First-principles data

We ran r2SCAN+rVV10 on the etch step (*NH)2(*O)SiF + HCl(g) → (*NH)(*O)SiClF + *NH2 (HCl breaking the Si-N back bond) on a-Si₂N₂O slab carrying 1.7 NH₂, 3.4 OH and 3.4 NH per nm² of surface (initial-state bond distances at the Si site: 1.59 Å to F, 1.64 Å to O, 1.69 and 1.71 Å to N, with the 1.71 Å bond breaking, surface cell of 1.18 nm²) (remark: this method missed its lab check on barriers; a higher saddle may lie on the way; a proton is already shared or passed in the adsorbed state; its edge-sharing tetrahedra may be unusually reactive; one patch of a glass that a learned potential made; one site of one small amorphous model; the saddle covers only a later part of the step; the surface is metastable, as it has a lower form) and found that its activation barrier (from the adsorbed state) is 1.05 eV. When the reaction Si-O + NH3 → Si-NH2 + H-O of one molecule with one Si-O bond in amorphous Si₄₄O₆₆ cell representing SiOₓ at x = 1.5 (3-bond average, typical sites) is calculated with r2SCAN on r2SCAN+rVV10 geometries (remark: barely checked against measurements; the glass is a bond-switching model; probably about 0.2 eV too low, to judge by coupled cluster on molecules; at some sites it includes the molecule's move from another atom, where it may react more easily), the activation barrier (from the molecule's lowest state beside the bond) is 2.37 eV. When the reaction AsH2C(CH3)3(g) + Cl* → AsHC(CH3)3* + HCl(g) (exchange with a surface group; the molecule's H atom bonds to the surface group's Cl atom, and the rest of the molecule stays on the surface) at a surface Ga atom on otherwise clean GaAs(111)A-2×2 (a neighbouring As bears H, 1.66 nm² cell) is calculated with r2SCAN+rVV10 (remark: not checked against measurements; the barrier may be largely the molecule's release from another site), the activation barrier (from the adsorbed state) is 1.64 eV, the transition-state energy (relative to the separated reactants) is 0.64 eV, the reverse barrier (from the adsorbed products) is 0.03 eV and the overall barrier (largest rise from any state to a later one, desorption included) is 1.87 eV. When the etch step (*N)SiF3 + H(g) → *N• + SiHF3(g) (H• breaking the last Si-N back bond, from the Si side; once the site has reacted with 2 HF) on non-crystalline Si₃N₄ with areal densities of 4.3 fluorine atoms/nm² and 4.3 NH groups/nm² (initial-state d(Si–F) = 1.57, 1.58, 1.58 Å, d(Si–N) = 1.67 Å, broken bond 1.67 Å, 1.16 nm² surface cell) is calculated with HSE06-D3(BJ)//r2SCAN+rVV10 (remark: this method missed its lab check on barriers; any barrier to the etchant's arrival is left out; its edge-sharing tetrahedra may be unusually reactive; no saddle was found; one patch of a glass that a learned potential made; one site of one small amorphous model; semilocal DFT tends to lower or remove radicals' barriers; the surface is metastable, as it has a lower form), the activation barrier (from the adsorbed state) is 1.36 eV and the overall barrier (largest rise from any state to a later one, desorption included) is 1.36 eV. When the etch step (*Si)2(*SiCl)SiCl + HCl(g) → (*Si)2SiCl2 + *SiHCl (HCl breaking the Si-Si dimer bond; doped with As; As in place of a subsurface Si, two bonds from the site) on Si(100)-(2×1), with one Cl on each dimer atom (1.18 nm² cell) is calculated with r2SCAN+rVV10 (remark: this method missed its lab check on barriers; a lower path may exist; a state is metallic, and so sensitive to the k-mesh; for very heavy doping, and the dopant's effect is uncertain by about 0.1 eV), the activation barrier (from the adsorbed state) is 1.71 eV, the transition-state energy (relative to the separated reactants) is 1.55 eV, the reverse barrier is 1.60 eV and the overall barrier (largest rise from any state to a later one) is 1.71 eV. When the reaction O-H* + O-Ta(NMe2)4* → (O)2Ta(NMe2)3* + HNMe2 (later ligand exchange; following O-H* + Ta(NMe2)5 → O-Ta(NMe2)4* + HNMe2; the grafted Ta is bonded to one O of the surface) on hydroxylated α-Al2O3(0001), with 15.3 bridging OH per nm² (1.37 nm² cell) is calculated with r2SCAN+rVV10 (remark: this method missed its lab check on barriers; a lower path may exist), the activation barrier is 0.56 eV and the reverse barrier (from the adsorbed products) is 1.35 eV. When the etch step *Ga + *SbH2 + HF(g) → *Ga-F + SbH3(g) (HF turning SbH2 into SbH3; once the site has reacted with 2 HF) on bare GaSb(110) surface (in-plane supercell area: 1.58 nm2) is calculated with r2SCAN+rVV10 (remark: not checked against measurements; a higher saddle may lie on the way; the reference surface relaxed to a lower form), the activation barrier (from the adsorbed state) is 0.84 eV, the transition-state energy (relative to the separated reactants) is 0.31 eV and the reverse barrier (from the adsorbed products) is 0.14 eV. We ran HSE06-D3(BJ)//r2SCAN+rVV10 on the reaction O-La(iPrCp)2* + O3 → O-La(iPrCp)(iPrCpO3)* (oxidant's insertion; following O-H* + La(iPrCp)3 → O-La(iPrCp)2* + iPrCpH; the grafted La is bonded to two O and two OH of the surface) on α-cristobalite SiO2(101) with 4.9 single silanols per nm² (1.63 nm² cell) (remark: not checked against measurements; a barrierless path may exist; a higher saddle may lie on the way; an electron probably moves on adsorption; its electronic state is in doubt; one determinant describes ozone poorly; the reference surface relaxed to a lower form; the surface has already gained unpaired spins) and found that its activation barrier (from the adsorbed state) is 1.01 eV.